We ran ωB97M-V/SMD//B3LYP-D4 on the reaction intermediate for cleavage of the Zn–Se bond in Zn(OH)(H2O)2-SeH (ZnSe cluster model) by HBr in aqueous solution (3 further explicit waters, etchant at 1 mol/L, its parts already together, a path on which the metal first binds the new group; at this point: with the bond whole and a new group other than water on the metal) and found that its WBI(Zn–Se_leaving) is 0.35, its intrinsic atomic orbital (IAO) charge on the Zn center is 1.40 e, its partial charge on the leaving selenium from intrinsic atomic orbital analysis is -0.76 e and its Wiberg bond index (WBI) for the new Zn-Br bond is 0.26.
We ran LAK on r2SCAN geometries on Si3Ge (space group P-4m2) with 4.17% of the Si atoms replaced by Tl (1.5×10²¹ cm⁻³) (chemically ordered alloy, neutral supercell dopants, site coordinated by 2 Si + 2 Ge, host r2SCAN lattice constants, mm2 site symmetry, SOC neglected) (remark: the same calculation in HSE06 missed its lab check; another form is close in energy, and other methods may prefer it) and found that its hole optical mass from rigid-band filling of the pure host to the same carrier concentration is 0.389 m_e and its unscreened plasmon energy of the undoped host at matched hole density in the rigid-band approximation (RBA) is 2.31 eV.
We ran r2SCAN on a Ga atom (bonded to 5 O at 1.89 to 1.98 Å) in indium gallium oxide (amorphous, 1 In per 1 Ga) (pristine, quenched model 7) (remark: such values missed their lab check; a learned potential made the glass) and found that its ⁷¹Ga NMR quadrupolar coupling parameter C_Q is 23.8 MHz and its asymmetry parameter η of the electric field gradient tensor is 0.15.
We ran HSE06 ΔSCF on r2SCAN+rVV10 geometries on an O atom (in C2F3O2; bonded to C, and to Zr of the surface; one of 2 alike) of reacted CF3COOH (split into C2F3O2 (on Zr) and H (on O)) on pristine monoclinic ZrO2(-111) (coverage = 0.75/nm2) (remark: its lab check passed, but had no case like this; other products may be lower) and found that its E_B(O 1s) (adsorbate-free surface E_vac = 0, calibrated to one experimental line) is 537.43 eV and its XPS chemical shift of O 1s from the substrate component is 2.26 eV.